DFT results

Crystal	Case	Method	σ_n at ε = 15.75% [GPa]	σ_n at ε = 16.5% [GPa]	σ_n at ε = 18% [GPa]
Sb substituting for Cu at the Σ9 (221)[1-10] symmetric tilt grain boundary in fcc Cu	one Sb atom per 0.39 nm² of boundary, pulled along its normal at 0 K with the lateral lattice held, 80-site bicrystal 5.1 Å across at its narrowest with boundaries 12 Å apart, strain counted from the clean bicrystal's length, tension positive	RPBE	8.0	8.4	9.1